Simulation summary

With r2SCAN+rVV10 with HSE06 band edges, we obtain for the CuAl(001)/MgSiAs₂(001) contact (remark: this method failed a lab check: a barrier's change between two metals on one substrate) an n-type SBH of 0.94 eV and a p-type SBH of 0.81 eV.
Calculations on In0.3125Ga0.6875As0.1875Sb0.8125/Zn0.3125Cd0.6875Se on GaSb(110) with HSE06+SOC yield a valence band offset Ev(In₀.₃₁₂₅Ga₀.₆₈₇₅As₀.₁₈₇₅Sb₀.₈₁₂₅) − Ev(Zn₀.₃₁₂₅Cd₀.₆₈₇₅Se) of 1.416 eV, a calculated bandgap of In₀.₃₁₂₅Ga₀.₆₈₇₅As₀.₁₈₇₅Sb₀.₈₁₂₅ of 0.310 eV and a calculated bandgap of Zn₀.₃₁₂₅Cd₀.₆₈₇₅Se of 1.389 eV.
Calculations on Cu₃Ge(100) grown on Ag₂SiO₃(010) with r2SCAN+rVV10 (remark: this method failed a lab check: work of separation) yield an interface separation energy of 1.63 J m-2.
Calculations on Mo(110) on ZnF2(110) (rutile structure) with r2SCAN+rVV10 (remark: this method failed a lab check: a work of adhesion's change between two substrates) yield a work of interfacial separation per unit area of 1.17 J m-2, a W_adh (upper limit 2 × metal surface energy) of 1.17 J m-2 and a contact angle of 131 degrees.
Calculations on the largely disordered BaRu/Al₂O₃ interface, with 2 interfacial O atoms per nm² with r2SCAN (remark: a learned potential made the glass; this method failed its lab check) yield an effective metal work function of 2.910 eV.
Calculations on R3c BaB2O4(11-20) on Fm-3m SrCl2(111) with r2SCAN+rVV10 yield an interface separation energy of 0.60 J m-2, a minimum distance across the interface d_min of 2.42 Å and a dipole-induced potential shift at the interface of -1.69 eV.
With r2SCAN, we obtain for B_Si substitutional impurity at the NiSi(212)∥Si(001) interface (0.56×10¹⁴ per cm²) (remark: the Fermi level reaches a band edge; an idealized interface; this method failed its lab check) an n-SBH shift relative to the undoped interface of 0.06 eV.
With r2SCAN+rVV10, we obtain for VH₂(111) grown on ZnGeO₃(0001) (remark: this method failed a lab check: work of separation) an interface separation energy of 0.99 J m-2.
With HSE06 with r2SCAN's spin-orbit shift, we obtain for 1L-PtS₂/1L-PtTeS a calculated bandgap of PtTeS of 1.230 eV and a calculated bandgap of PtS₂ of 2.621 eV.
Calculations on an Ag(111)/tungsten carbide-type MoC(101̄1) stack with r2SCAN+rVV10 yield a work of interfacial separation per unit area of 2.35 J m-2, a W_adh (upper limit 2 × metal surface energy) of 2.35 J m-2, a contact angle of 26 degrees and an interfacial separation of 2.38 Å.
With r2SCAN, we obtain for Ge_Ga or Ge_In substitutional defect at the TiN(001)/In₀.₅Ga₀.₅As(001) interface (0.72×10¹⁴ per cm²) (remark: an idealized interface; this method failed its lab check on Si and Ge) an E(solute at interface) − E(solute in bulk In₀.₅Ga₀.₅As) of -0.36 eV.
Calculations on a Cu(001)/scheelite-type CaWO₄(001) stack with r2SCAN+rVV10 with HSE06 band edges yield an n-type SBH of 0.99 eV.
Calculations on the Pr(0001)/Zn₂V₂O₇(021) contact with r2SCAN+rVV10 with HSE06 band edges (remark: this method failed a lab check: a barrier's change between two metals on one substrate; 4f levels left out) yield an n-type SBH of 0.32 eV and a p-type SBH of 3.13 eV.
Calculations on crystalline Ta3NbC4 on amorphous ZrO2 with 4.5 O/nm² between them with r2SCAN (remark: a learned potential made the glass) yield an electrode work function (WF) after interface cleavage of 5.210 eV.
With r2SCAN, we obtain for Ga_Si substitutional impurity at the NiSi(212)∥Si(001) interface (1.69×10¹⁴ per cm²) (remark: an idealized interface; this method failed its lab check) an electron Schottky barrier height of 0.57 eV and a Schottky barrier height for holes of 0.21 eV.
With r2SCAN+rVV10 with HSE06 band edges, we obtain for Rh(001) on BaWO4(001) (scheelite structure) an n-type SBH of 2.26 eV.
Calculations on Fm-3m Co2FeAl(100) on I4mm BaSrTi2O6(110) [perovskite (100)] with r2SCAN+rVV10 yield a minimum distance across the interface d_min of 1.87 Å and a dipole-induced potential shift at the interface of -0.39 eV.
With r2SCAN+rVV10, we obtain for P63/mmc VP(10-10) on C2/m CuAl(001) an interface separation energy of 2.33 J m-2, a minimum distance across the interface d_min of 2.34 Å and a contact potential difference Φ(VP) − Φ(CuAl) of 0.49 eV.
Calculations on a Rh(111)/Ga₂O₃(010) (β-gallia type) stack with r2SCAN+rVV10 yield an interfacial separation of 1.87 Å.
Calculations on SiC(110) (F4̄3m) grown on Cr₂O₃(011̄2) with r2SCAN+rVV10 yield an interface separation energy of 1.67 J m-2, a minimum distance across the interface d_min of 1.57 Å and a dipole-induced potential shift at the interface of 1.58 eV.
Calculations on the Ta(110)/LaVO₄(010) contact with r2SCAN+rVV10 with HSE06 band edges (remark: this method failed a lab check: a barrier's change between two metals on one substrate) yield an n-type SBH of 0.64 eV and a p-type SBH of 4.48 eV.
With HSE06+SOC, we obtain for the Si/Si₀.₃₇₅Ge₀.₅₉₃₇₅Sn₀.₀₃₁₂₅ heterojunction grown on Si₀.₈₄₃₇₅Ge₀.₁₅₆₂₅(001) a conduction band offset Ec(Si₀.₃₇₅Ge₀.₅₉₃₇₅Sn₀.₀₃₁₂₅) − Ec(Si) of 0.302 eV, a valence band offset Ev(Si) − Ev(Si₀.₃₇₅Ge₀.₅₉₃₇₅Sn₀.₀₃₁₂₅) of -0.666 eV, a calculated bandgap of Si of 1.027 eV and a calculated bandgap of Si₀.₃₇₅Ge₀.₅₉₃₇₅Sn₀.₀₃₁₂₅ of 0.663 eV.
Calculations on single-layer WS₂ supported on CoSi₂(110) with r2SCAN+rVV10 yield an unrelaxed work of separation W_sep of 0.398 J m-2, an interfacial spacing of 3.005 Å, a contact work function of 5.010 eV and a shift of the vacuum level caused by the 2D overlayer of -0.315 eV.
Calculations on Si→Al substitution at the PtSi(001)/Si(001) junction interface (0.84×10¹⁴ per cm²) with r2SCAN (remark: the Fermi level reaches a band edge; an idealized interface; this method failed its lab check) yield an n-SBH shift relative to the undoped interface of -0.09 eV.